First-principles data

## tetragonal TaRb3O4 (space group #121)
HSE06, on the structure from r2SCAN, of the electrons alone, at long wavelengths results
n (HSE06): 1.575
HSE06 birefringence: 0.004

## triclinic NbP5O15 (space group #1)
HSE06, on the structure from r2SCAN, of the electrons alone, at long wavelengths results
n (HSE06): 1.639
HSE06 birefringence: 0.094

## monoclinic Hg5Ca7O6Br12 (space group #6)
HSE06, on the structure from r2SCAN+rVV10, of the electrons alone, at long wavelengths results
n (HSE06): 1.896
HSE06 birefringence: 0.147

## zircon-type lutetium phosphate (space group #141)
HSE06, on the structure from r2SCAN, of the electrons alone, at long wavelengths results
n (HSE06): 1.749
HSE06 birefringence: 0.089
lab value: refractive index = 1.855 (at 589 nm, along c)